First-principles data

Formula, System, Functional, Remark, Valence band edge referenced to the upper vacuum level [eV], E_CBM w.r.t. the vacuum above the top surface [eV]
monolayer MoS2 on a polar monolayer of CuBiP2S6, "2×2 on 1×1 cells, the polar layer strained to fit, the polar layer's dipole away from MoS2, which lies on its side without the Cu", rev-vdW-DF2, not checked against measurements, -6.103, -4.508